Within DFT-HSE06, BiPtCr2O8 (space group Cmmm) is found to have a highest Cr on-site moment magnitude within atom-centered spheres of 2.36 Bohr magnetons, a highest O on-site moment magnitude within atom-centered spheres of 0.23 Bohr magnetons and a highest Pt on-site moment magnitude within atom-centered spheres of 0.17 Bohr magnetons.

Within DFT-r2SCAN, orthorhombic Sc4SiSe2 (space group Cmcm, no. 63) is found to have a saturation magnetisation μ_0M_s of 0.052 T and a degree of spin polarisation at the Fermi energy of 15 %.

orthorhombic NiV2(NH3)2O6 (space group Pnma, no. 62) was studied in r²SCAN+U, where its energy separation between the spin-up and spin-down valence band maxima equals 0.66 eV and its absolute difference between majority- and minority-spin CBM energies equals 0.06 eV.

Within DFT-r2SCAN, trigonal ScHfN (space group P3m1, no. 156) is found to have an E_f of -1.36 eV/atom.

Mg3Ni2PtIn3 (space group P-62m) was studied in DFT-r2SCAN, where its B0 equals 88 GPa.

Within DFT-r2SCAN, cubic Ra2CaReO6 (space group Fm-3m, no. 225) is found to have a color coordinate L* of 44, an a* (CIELAB colour) of 0.00, a CIELAB b* (+ yellow, − blue) of -8 and a C* (CIELAB color) of 8.

Within DFT-r2SCAN, CrPd9Sn2 (space group P4/mmm) is found to have an average Cr Bader charge of 1.02 e, an average Pd Bader charge of -0.31 e and an average Sn Bader charge of 0.88 e.

monoclinic Cs2CaCrI6 (space group C2/m, no. 12) was studied in DFT-HSE06, where its calculated direct band gap equals 2.45 eV and its calculated Eg (with SOC) equals 2.33 eV.